Computed values

According to r2SCAN+rVV10, the etch step (*C)3Si(OH) + HCl(g) → (*C)2SiCl(OH) + *CH (HCl breaking the Si-C back bond) on 4H-SiC(0001) with one OH bonded to every surface silicon atom (lateral cell size: 0.98 nm²) (remark: on the hexagonally stacked one of this polytype's two terraces) has a ΔZPE‡ (relative to the adsorbed state) of 0.01 eV, a ZPE correction to the transition-state energy relative to the separated reactants of 0.07 eV, a zero-point vibrational energy (ZPVE) correction to the pre-reaction adsorption energy of 0.06 eV and a change in zero-point energy from the separated reactants to the product of 0.13 eV.
At the r2SCAN+rVV10 level, the reaction O-H* + InMe3 → O-InMe2* + CH4 (first ligand exchange) on hydroxylated α-Al$_2$O$_3$(0001) surface (15.3 bridging OH nm⁻²) (1.37 nm² simulation cell) shows a ΔZPE‡ (transition state minus adsorbed state) of -0.14 eV, a zero-point energy correction to the transition-state energy relative to the separated reactants of -0.08 eV, a zero-point vibrational energy (ZPVE) correction to the adsorption energy of the reactant before it reacts of 0.07 eV and a difference in zero-point energy between the separated products and the separated reactants (products minus reactants) of 0.00 eV.
At the r2SCAN+rVV10 level, the etch step (*O)2SiF2 + CF2(g) → (*O)SiF2-CF2-*O (CF2 inserting into the Si-O back bond; once the site has reacted with 1 HF) on amorphous SiO2 with 4.1 OH per nm² (at a site with one Si that starts bonded to F at 1.57, F at 1.58, O at 1.59 and O at 1.61 Å, whose 1.61 Å bond breaks, 1.45 nm² cell) (remark: one patch of a glass that a learned potential made; one site of one small amorphous model; the surface is metastable, as it has a lower form) shows a ΔZPE‡ (relative to the adsorbed state) of 0.02 eV, a ZPE correction to the transition-state energy relative to the separated reactants of 0.06 eV, a zero-point vibrational energy (ZPVE) correction to the pre-reaction adsorption energy of 0.05 eV and a change in zero-point energy from the separated reactants to the product of 0.11 eV.
At the r2SCAN+rVV10 level, the etch step (*Si)2(*SiBr)SiBr + HCl(g) → (*Si)2SiBrCl + *SiHBr (HCl breaking the Si-Si dimer bond) on dimerized Si(100)-(2×1) with one terminal Si-Br bond per dimer atom (lateral cell size: 1.18 nm²) shows a ΔZPE‡ (relative to the adsorbed state) of -0.03 eV, a ZPE correction to the transition-state energy relative to the separated reactants of -0.02 eV, a zero-point vibrational energy (ZPVE) correction to the pre-reaction adsorption energy of 0.01 eV and a change in zero-point energy from the separated reactants to the product of 0.06 eV.
According to r2SCAN+rVV10, the reaction SiH2Cl* + H* → SiH2* + HCl(g) (elimination from an adsorbed fragment; the group's Cl leaves with the other site's H) at two bonded surface atoms (Ge-SiH2Cl and Ge-H) on otherwise hydrogen-terminated Ge(110) surface (1.36 nm² simulation cell) has a ΔZPE‡ of -0.08 eV.
At the r2SCAN+rVV10 level, the etch step (*Si)2GeF2 + F(g) → (*Si)GeF3 + *Si• (F• breaking the Ge-Si back bond, from the Ge side; once the site has reacted with 1 F2) on Si$_{0.5}$Ge$_{0.5}$(100)-(2×1), with one F on each dimer atom (Ge site with initial d(Ge–F) = 1.72, 1.77 Å and d(Ge–Si) = 2.39, 2.40 Å, 1.22 nm² supercell) (remark: its electronic state is in doubt; one random arrangement of the alloy; the etchant has already bound at the start; the saddle may be that of another motion) shows a zero-point vibrational energy correction to the reaction barrier from the path's starting geometry of -0.03 eV.
At the r2SCAN+rVV10 level, the etch step (*N)2Si(OH)2 + HCOOH(g) → (*N)Si(OCHO)(OH)2 + *NH (HCOOH breaking the Si-N back bond; once the site has reacted with 1 H2O; the site also has a dative bond to *NH2) on β-Si$_3$N$_4$(0001) passivated by 6.0 NH$_2$ and 6.0 NH per nm² (in-plane supercell area: 1.50 nm2) shows a zero-point energy correction to the activation barrier, relative to the adsorbed state of -0.12 eV, a zero-point energy correction to the transition-state energy, relative to the separated reactants of -0.09 eV, a ΔZPE_ads (before reaction) of 0.03 eV and a zero-point vibrational energy correction to the reaction energy, separated reactants to product of 0.00 eV.
According to r2SCAN+rVV10, the etch step CHF3(g) → CHF2 (on 1 Au) + F (on 2 Au) (CHF3 breaking its C-F bond) on (111)-oriented gold with a clean surface (in-plane supercell area: 1.16 nm2) (remark: a structure isn't fully relaxed) has a zero-point energy correction to the activation barrier, relative to the adsorbed state of -0.09 eV and a zero-point energy correction to the transition-state energy, relative to the separated reactants of -0.09 eV.
According to r2SCAN+rVV10, the reaction N-AlEt2* + NH3 + NH3 → N-AlEt(NH2)* + C2H6 + NH3 (co-reactant's ligand exchange; following N-H* + AlEt3 → N-AlEt2* + C2H6; the grafted Al is bonded to one N and one NH2 of the surface) on AlN(10$\bar{1}$0) fully covered by NH$_2$ on the top Al sites and H on the top N sites, one per site (0.93 nm² simulation cell) has a ΔZPE‡ (transition state minus adsorbed state) of -0.06 eV, a zero-point energy correction to the transition-state energy relative to the separated reactants of 0.08 eV, a zero-point correction to the co-adsorption energy of both molecules before reaction of 0.14 eV and a difference in zero-point energy between the separated products and the separated reactants (products minus reactants) of 0.06 eV.
According to r2SCAN+rVV10, the reaction Cl* + H* → HCl(g) (recombinative desorption) at the two atoms of one dimer (Ge-Cl and Ge-H) on otherwise H-covered Si0.75Ge0.25(001)-2×1, strained to the lattice of Si (−1.0%) (2.36 nm² cell) (remark: one random arrangement of the alloy) has a ΔZPE‡ of -0.06 eV and a ZPE(separated products) − ZPE(initial state) of -0.06 eV.